Computed values

ordered Hf0.5Zr0.5STe, neutral Zr vacancy in a sheet, supercell of 36 atoms by GGA-PBEsol (remark: doubtful: the moment doesn't fit the electron count, so bands are partly filled on this k-mesh) → total spin moment m_s of the cell 1.486 Bohr magnetons, highest spin moment of any atom 0.255 Bohr magnetons
SnGa4Pd3La2 (P-4m2, No. 115), neutral Ga interstitial, supercell of 30 atoms by r²SCAN → mean density of states in a window of roughly ±0.4 eV centred on E_F 0.421 states/eV per atom
A15 Mo3Ge (Pm-3n), Sb substituting for Ge, 1 in 8 by r²SCAN → cell length a 4.955 Å, average distance from the impurity site to the 12 nearest atoms 2.821 Å, volumetric strain based on volume per atom 1.269 %
Hf8C3N3 (P-1, No. 2) by GGA-PBEsol → mean density of states in a window of roughly ±0.4 eV centred on E_F 0.440 states/eV per atom
PdRh2Y5 (Fmmm, No. 69) by GGA-PBEsol (remark: doubtful: it relaxed to a cell whose proportions differ from the given one's by over 8%) → mean density of states in a window of roughly ±0.4 eV centred on E_F 0.867 states/eV per atom
Ti2ZrHf3S4Se8 (P1, No. 1) by r²SCAN+D3(BJ) (remark: doubtful: the cell may not be fully relaxed) → directional harmonic mean hole mass ⟨1/m_h*⟩⁻¹ 0.543 mₑ
(110)-oriented SnRu5Ti4 surface (P4/mmm, No. 123), film thickness 6.5 Å by r²SCAN → work function φ 4.63 eV
(110)-oriented Pd3Se4 surface (C2/m, No. 12), film thickness 10.9 Å by HSE12s → work function φ 5.45 eV
ZrTaSi (I4/mmm), (001) surface, 21.9 Å film by HSE03 → mean density of states in a window of roughly ±0.2 eV centred on E_F 0.477 states/eV per atom
Cu3Co3Ti2 (Fmmm, No. 69) by HSE → calculated energy band gap 0.00 eV
AuMgRbTe2 (C2/m, No. 12), neutral Rb vacancy, relative to the pure elements, supercell of 30 atoms by MACE-MPA-0 (machine-learned potential) → defect formation energy 1.82 eV
(10-10)-oriented NiMg2Si surface (P63/mmc, No. 194), film thickness 7.1 Å by PET-OMat-S (machine-learned potential) → surface formation energy 1.38 J/m^2
RuMnNbTi (F-43m, No. 216) by GGA-PBEsol → volume 14.1 A^3/atom
PtSSe, Br-for-Se substitution in a sheet, 1 out of 12 by PBEsol+SOC (remark: doubtful: it includes the strain energy of another functional's geometry) → energy of substitution 0.91 eV
ordered AlP0.5As0.5 (Pca21, No. 29), neutral Al vacancy (next to 3 As and 1 P), relative to the pure elements, supercell of 32 atoms by PET-OMat-S+D3(BJ) (machine-learned potential) → defect formation energy 2.85 eV
Al5P2As2Sb (Cm), (010) surface, 8.0 Å film by BEEF-vdW → valence band maximum below the vacuum level 5.61 eV